- beta-silicon nitride [P63/m], complex of Ge substituting for Si and O substituting for N, charge 0, spin 1/2, on the N site with 3 Si at a mean 1.73 Å, about Cs symmetry, nucleus: Si with 4 N at 1.71 to 1.74 Å, 2.9 Å from the atom with the most spin, mean of 2 alike: DD-PBE0 on HSE06 geometries (remark: this charge is never the stable one; the isotropic part lacks core polarization) isotropic ²⁹Si hyperfine coupling a 4.62 MHz, axial ²⁹Si hyperfine coupling b (A∥ = a + 2b) -0.43 MHz
- diamond cubic silicon [Fd-3m], complex of an As substitutional and a Pt substitutional, charge 0, spin 1/2, about Cs symmetry, nucleus: Si with 4 Si at 2.35 to 2.39 Å, 3.79 Å from the atom with the most spin, mean of 2 alike: PBEsol on HSE06 geometries (remark: the isotropic part lacks core polarization) isotropic ²⁹Si hyperfine coupling a -16.6 MHz, axial ²⁹Si hyperfine coupling b (A∥ = a + 2b) -2.37 MHz
- 4H-silicon carbide [P63mc], complex of P substituting for Si and the O interstitial, 4H polytype, charge 0, spin 1/2, on the hexagonal site of Si, about Cs symmetry, nucleus: Si with 4 C at 1.84 to 1.88 Å, 2.75 Å from the atom with the most spin: HSE06 (remark: this charge is never the stable one; the isotropic part lacks core polarization) isotropic ²⁹Si hyperfine coupling a -18.4 MHz, axial ²⁹Si hyperfine coupling b (A∥ = a + 2b) -0.56 MHz
- alpha-quartz silica, complex of B substituting for Si and Ge substituting for Si, charge 0, spin 1/2, about C1 symmetry, nucleus: Si with 4 O at 1.61 Å, 4.26 Å from the atom with the most spin: PBEsol on HSE06 geometries (remark: the isotropic part lacks core polarization) isotropic ²⁹Si hyperfine coupling a -0.05 MHz, axial ²⁹Si hyperfine coupling b (A∥ = a + 2b) -0.28 MHz